Calculated properties

Li₂AgPtCl₈ (P1̄) by r2SCAN => [11̄0]-direction electron mass 0.44 m_0, effective mass of electrons along the crystallographic c axis 24 m_0
Ag₂Ti₂P₂S₁₁ (Pnma) by HSE06 => calculated VBM–CBM gap 1.6 eV